When the (101) surface of KInTe2 in I4/mcm (5.7 Å film) is calculated with DFT-PBE, the average nearest-neighbor distance ⟨dNN⟩ is 3.019 Å, the separation of the film's two opposite outermost atomic planes is 4.139 Å and the shortest interatomic distance is 2.831 Å.

We ran DFT-PBE on a thin (11-20)-oriented layer of Al2CTe (about 7 Å thick (on the ordered crystal's own axes), with S for the outermost Te) and found that its E_vac − E_CBM is 4.0 eV.

When cuprite Cu2O is calculated with revPBE (remark: doubtful: it includes the strain energy of another functional's geometry), the formation enthalpy is -0.3 eV/atom. As measured, it has a formation enthalpy of -168.6 kJ/mol (cuprite, 298 K).

When a neutral Sc vacancy in Y3Sc2InN6 in P2/m (24-atom cell, from the pure elements) is calculated with PET-OMat-S (machine-learned potential), the defect formation energy is 8.6 eV.